Calculated properties

DFT (LDA) run on an antiparallel bilayer of H-WTe2 on PtS2 in AbC CbC stacking, sites lettered from the bottom, anions in capitals, strained to a common lattice (remark: not checked against measurements) finished: energy relative to AbC AcA stacking = 122.56 meV per unit cell, spacing of the atomic planes bounding the van der Waals gap = 3.879 angstrom, electrostatic potential difference (vacuum above minus vacuum below) = 164.4 mV
HSE06 on r2SCAN geometries run on amorphous multicomponent oxide with In, Ga and Zn cations in a mole ratio of 2:1:2, In atom (bonded to 6 O at 2.15 to 2.41 Å), defect-free, quenched sample 7 (remark: such values missed their lab check, which had only other elements; a learned potential made the glass; the sign means little, as η is near 1) finished: C_Q (e²qQ/h) of ¹¹⁵In = 158 MHz
DFT (r2SCAN) run on amorphous oxide of Ga and Zn in the atomic ratio 2:1, O atom (bonded to 3 Ga at 1.79 to 2.02 Å), defect-free, quenched sample 6 (remark: such values missed their lab check; a learned potential made the glass) finished: ¹⁷O quadrupolar coupling constant C_Q = 5.20 MHz, asymmetry parameter η of the electric field gradient tensor = 0.66
RPBE//r2SCAN+rVV10 run on F-terminated m-HfO2(-111) (18.3 F nm⁻²), ligand transfer F* + Al(CH3)3 → CH3* + AlF(CH3)2, which hands CH3 to a top Hf atom (originally bonded to 5 F and 3 O; already with 2 CH3 in place of as many F), 1.31 nm² cell (remark: r2SCAN+rVV10 missed its lab check on barriers; a higher saddle may lie on the way; a surface atom is also pulled from its site; the barrier may be largely the molecule's release from another site; the saddle covers only part of the step; the starting surface has a lower form; the surface is metastable, as it has a lower form) finished: activation energy Ea, referenced to the adsorbed state = 0.64 eV, energy of the TS referenced to the separated reactants = 0.72 eV, ETS − E_products(ads) = 1.78 eV, overall activation energy with desorption included, taken as the largest climb from any state to a later one = 0.72 eV
RPBE//rev-vdW-DF2 run on reaction Ir(hfac)(CO)2* → Ir(hfac)(CO)* + CO* on Ir(111) precovered with 4.3 C2H5 per nm², 1.61 nm² cell, hfac: hexafluoroacetylacetonate (remark: any barrier to entering the layer is left out) finished: energy of the activated complex relative to the reactant in the gas phase = 1.65 eV
DFT (PBEsol) run on TiB2 (titanium diboride) (P6/mmm), AlB2-type structure, in shear on (10-10) along [-12-10], other stresses relaxed finished: shear component of the Cauchy stress at an imposed shear strain of 21% = 56.3 GPa, shear component of the Cauchy stress at an imposed shear strain of 24.5% = 62.5 GPa, shear component of the Cauchy stress at an imposed shear strain of 28% = 67.0 GPa, shear component of the Cauchy stress at an imposed shear strain of 31.5% = 69.5 GPa, shear component of the Cauchy stress at an imposed shear strain of 33.2% = 69.0 GPa, shear component of the Cauchy stress at an imposed shear strain of 34.1% = 64.9 GPa
r2SCAN on HSE06 geometries run on MgO (magnesia) (Fm-3m), Al–B complex (Al_Mg–B_Mg), charge +1, spin 1/2, about Cs symmetry, nucleus: O with 1 Al at 1.91 Å and 4 Mg at 1.99 to 2.17 Å, 2.76 Å from the atom with the most spin, mean of 2 alike (remark: the sign means little, as η is near 1) finished: ¹⁷O quadrupolar coupling constant CQ = -2.52 MHz
optB88-vdW//rev-vdW-DF2 run on HCO adsorbed on Ru(0001) precovered with 1.9 chd per nm², 1.59 nm² cell, chd: 1,3-cyclohexadiene (remark: the same calculation in rev-vdW-DF2 missed its lab check on clean surfaces; an adsorbed state may be short-lived) finished: reaction energy to form it from the gases CH4, H2O and H2 = 1.08 eV
r2SCAN+rVV10 run on La,Si-codoped polar orthorhombic (Pca2_1) HfO2 with La on 12.5% and Si on 6.25% of the cation sites and compensating vacancies on 3.12% of the O sites, stress-free, one quasi-random Hf26La4Si2O62 cell finished: average Bader charge of La = 2.16 e, average Bader charge of Hf = 2.72 e, average Bader charge of Si = 3.30 e, average Bader charge of O = -1.39 e
RPBE//rev-vdW-DF2 run on decomposition of surface-bound Mo(CH2CHCHCH2)3 to surface-bound Mo(CH2CHCHCH2)2(CH2CHCHCH) and H on Mo(110) with 11.4 coadsorbed O atoms per nm², 1.75 nm² cell (remark: the layer has a lower arrangement that the search missed; a lower path may have been missed; any barrier to entering the layer is left out) finished: energy of the activated complex relative to the reactant in the gas phase = 0.74 eV
r2SCAN+rVV10 run on bilayer WSSe along the AbA BcB → AbA CaC sliding path (bottom layer Se-W-S, top layer S-W-Se, read upward), under a vertical pressure of 8 GPa, sites lettered from the bottom, anions in capitals (remark: not checked against measurements) finished: shear domain wall energy (Frenkel-Kontorova model) = 1.860 eV/nm, energy per unit length of a tensile strain soliton (FK model) = 2.953 eV/nm, tensile domain wall thickness in the FK model = 3.55 nm
hybrid DFT (HSE06) run on 4H-SiC (P63mc), Ti on Si's site next to interstitial O, 4H polytype, charge +1, spin 1/2, on the quasi-cubic site of Si, about Cs symmetry, nucleus: C with 3 Si at 1.86 to 1.89 Å and 1 Ti at 2.01 Å, 3.03 Å from the atom with the most spin finished: ¹³C Fermi contact term a = 2.02 MHz, axial component b of the carbon-13 hyperfine tensor (A∥ = a + 2b) = 4.20 MHz, spin density integrated over the atom's Voronoi cell = 0.028 electrons, s-projected spin magnetization within the atom's PAW sphere = 0.001 electrons, Np↑ − Np↓ in the atom's PAW sphere = 0.014 electrons
DFT (PBEsol) run on hydroxylated α-cristobalite SiO2(101) (single silanols, 4.9 OH/nm²), band of the symmetric Hf-C stretch of CH bonded to two C and Hf (mixed with the skeletal bend at Hf bonded to five C and three O; one mode per cell) at the reacting site after the step O-Hf(C5H5)(NMe2)(OH)* + H2O → O-Hf(C5H5)(OH)2* + HNMe2 (earlier: HfCp(NMe2)3 binds at O-H and loses NMe2 as HNMe2, then H2O replaces the grafted group's NMe2 with OH, releasing HNMe2), 1.6 nm² cell (remark: not checked against measurements; the product may have lower forms; less sure, as it couples to atoms that were held) finished: out-of-plane IR intensity per cell = 16 km/mol
r2SCAN+rVV10 run on Si(100)-(2×1) with 0.5 ML NH2 and 0.5 ML H (one of each on every dimer, NH2 all on one side of the row), gain peak (mostly the antisymmetric C-H stretch of CH3 bonded to N; the lower in wavenumber of 2 such) in the infrared difference spectrum (after less before, reacting groups only, field normal to the surface, 20 cm-1 line width) of the step N-H* + Hf(NEtMe)4 → N-Hf(NEtMe)3* + HNEtMe, 1.2 nm² cell (remark: the product may have lower forms) finished: harmonic frequency = 2970 1/cm
DFT (r2SCAN) run on amorphous oxide of In and Zn in the atomic ratio 2:1, H atom (of a hydroxyl; nearest O at 0.967 and 2.71 Å; its O has Zn at 2.02 Å (which has 4 O), Zn at 2.09 Å (4 O), In at 2.33 Å (6 O)) at interstitial H (charge +1; as a hydroxyl; nearest metals Zn at 2.4 Å, Zn at 2.5 Å, Zn at 2.5 Å, In at 2.8 Å and Zn at 2.9 Å) (remark: such values missed their lab check, which had only other elements; a learned potential made the glass) finished: C_Q(²H) = 0.303 MHz, asymmetry parameter η of the electric field gradient tensor = 0.01
HSE06-D3(BJ)//r2SCAN+rVV10 run on bare (111) facet of Cu2O, etch step COF2(g) → COF (on 1 Cu and 1 O) + F (on 2 Cu), with the surface's Cu-Cu formed, and Cu-Cu, Cu-Cu, Cu-O and Cu-O parted (COF2 breaking its C-F bond), 1.24 nm² cell (remark: not checked against measurements; the adsorbed state is a chemically bound adduct; the path starts from an adduct; the reference surface relaxed to a lower form; the surface is metastable, as it has a lower form) finished: E_ads of the reactant prior to reaction (more negative = stronger binding) = -0.94 eV
r2SCAN on HSE06 geometries run on rutile stannic oxide (P4_2/mnm), Cd atom occupying a Sn lattice site, charge 0, spin 1, about D2h symmetry (remark: such values missed their lab check; not corrected for spin contamination; values under 150 MHz may be the supercell's) finished: spin-spin contribution to the zero-field splitting D = -927 MHz, absolute value of the rhombic ZFS parameter E (spin-spin part) = 9 MHz
LAK on r2SCAN geometries run on amorphous multicomponent oxide with In, Ga and Zn cations in a mole ratio of 3:1:2, H atom (neighbours In at 1.96 Å (which has 5 O), In at 2.25 Å (5 O), In at 2.37 Å (5 O); nearest O at 2.64 and 2.67 Å) at an O vacancy holding two H (charge +2; as one H on metal and a hydroxyl; the missing O was bonded to 4 In; nearest metals In at 2.1 Å, In at 2.3 Å, In at 2.3 Å, In at 2.6 Å and Ga at 3.5 Å) (remark: such values missed their lab check, which had only other elements; a learned potential made the glass) finished: C_Q(²H) = 0.029 MHz, asymmetry parameter η of the electric field gradient tensor = 0.27
r2SCAN+rVV10 run on clean ZrN(100) surface after uptake of 9.5 O atoms/nm², 0.84 nm² cell (remark: a rebuilt layer, which a real surface needn't reach; the slab may be too thin) finished: mean QTAIM (Bader) atomic charge of added O bonded to 3 Zr = -1.33 e, average O-Zr distance for added O with 3 bonded Zr neighbors = 2.146 angstrom
DFT (r2SCAN) run on Ti at the coincidence interface between Ru(0001) and β-Si3N4(0001), most stable site, one solute atom per 1.58 nm², matched at 25:3 surface cells, rotated by 30°, Si3N4 strained by 2.6% and 2.6% (remark: an idealized interface, with no sites tried inside the Si3N4) finished: Hirshfeld magnetic moment of the titanium solute = 0.00 μ_B
optB86b-vdW on r2SCAN geometries run on HfN (hafnium mononitride) (Fm-3m), Sb diffusion via vacancies, on Hf's site, paired with a vacancy of Hf (remark: not checked against measurements; activation energies built on it missed their lab check) finished: Em (3D) = 4.49 eV, E_saddle,max (solute hops) − E_min (solute–vacancy pair) = 4.67 eV
r2SCAN+rVV10 run on bare monoclinic WO3(001), reaction MeOH → OMe* + H* (dissociative adsorption), 1.08 nm² cell (remark: this method missed its lab check on barriers; the saddle may be that of another motion) finished: Ea (relative to the adsorbed state) = 1.12 eV, apparent barrier referenced to separated reactants = -0.24 eV, backward reaction barrier = 0.02 eV
HSE06//r2SCAN+rVV10 run on HF-adsorbed hydroxylated β-Ga2O3(010) (4.4 HF/nm² on a surface with 5.8 terminal and 5.8 bridging OH/nm²), 1.37 nm² cell (remark: a lower structure may exist; the starting surface has a lower form) finished: E_vac(modified) − E_vac(unmodified), each relative to the potential deep in the slab = 0.12 eV
PBEsol on r2SCAN geometries run on NbN (P-6m2), Ta migration by the vacancy mechanism, on Nb's site, paired with a vacancy of Nb (remark: not checked against measurements) finished: binding energy of the solute–vacancy pair (positive values mean binding) = 0.01 eV
DFT (r2SCAN) run on 2H-tungsten diselenide, P atom occupying a Se lattice site, 2H polytype, at the measured lattice, charge 0, C3v symmetry, local vibrational mode: the highest of 2, 2-fold degenerate finished: harmonic vibrational frequency = 362 1/cm, harmonic vibrational wavenumber (fewer displacements, as in the comparison of functionals) = 364 1/cm
ωB97M-V//ωB97X-D3(BJ) run on gas-phase dissociation Ni(vtms)(CO)3⁺ → Ni(CO)3 + SiMe3(vinyl)⁺, vtms: vinyltrimethylsilane (remark: not checked against measurements; the double hybrid and the other functionals disagree) finished: dissociation energy D_0 = 2.85 eV
PBE0-D3(BJ)//ωB97X-D3(BJ) run on gas-phase protolysis Cu(acac)2 + CH3CH(CH3)OH → Cu(CH3CH(CH3)O)(acac) + Hacac, Hacac: acetylacetone (enol), acac: acetylacetonate (remark: the same calculation in ωB97M-V missed its lab check on transition metals' reaction enthalpies) finished: ΔH_rxn at 298 K = 91.7 kJ/mol
rev-vdW-DF2//r2SCAN+rVV10 run on bare (111) surface of cubic bixbyite In2O3, etch step *OH + *OH → *O + H2O(g) (H2O forming from OH and a neighbouring OH; once the site has reacted with 2 HBr), 1.78 nm² cell (remark: not checked against measurements; other bonds change too; the initial surface may have a lower form) finished: reaction energy (to the separated products, at the best site found) = 2.00 eV
r2SCAN-D4/SMD//B3LYP-D4 with no outer waters run on the aqueous equilibrium [Pd(H2O)4]²⁺ + Br⁻ ⇌ [PdBr(H2O)3]⁺ + H2O (remark: the same calculation in ωB97M-V/SMD missed its lab check; the method's mean absolute error on like measurements is 10.1 log units) finished: log10 of the association constant at 25 °C = 17.4
RPBE//rev-vdW-DF2 run on dissociation of adsorbed RhF6 into adsorbed RhF5 and adsorbed F on Si-terminated MnP-type RhSi(011) (axes b < a < c) precovered with 12.6 Si atoms/nm², 1.58 nm² cell (remark: the surface itself rearranges; the layer rearranges into a higher form than its reference, and a lower one may exist; an adsorbed state may be short-lived; it may split as it lands; the search may have missed a lower arrangement of the layer; no saddle was found on the path; further bonds break past the saddle) finished: E_max(proposed path) − E(adsorbed reactant) = 0.01 eV
HISS + one-dimensional multiphonon theory with HSE06 coupling run on baddeleyite (zirconium dioxide), Pd atom occupying a Zr lattice site, net spin 0 μB at charge -2 and 1 μB at charge -3 (remark: other routes probably dominate; such values missed their lab check badly, and real capture can be far faster) finished: electron capture cross section by direct multiphonon emission at room temperature for the defect in charge state -2 = 5.8e-21 cm²
LAK with a full core hole on r2SCAN geometries run on amorphous oxide of In and Ga in the atomic ratio 1:5, O atom (neighbours Ga at 1.88 Å (which has 4 O), Ga at 1.91 Å (5 O), Ga at 2.07 Å (5 O)), defect-free, quenched sample 3, 1 eV broadening, energy scale calibrated to ZnO's measured peak (remark: such values missed their lab check; a learned potential made the glass) finished: E_onset (O K-edge, σ = 0.25 Mb) = 532.35 eV, O K-edge XAS intensity-weighted average energy (IWAE, 528–548 eV) = 538.52 eV, energy of the 1st of 3 peaks in the oxygen K-edge X-ray absorption spectrum = 534.4 eV, photon energy of O K-edge absorption peak 2 of 3 = 540.1 eV, oxygen K-edge NEXAFS peak position (3rd peak out of 3) = 545.2 eV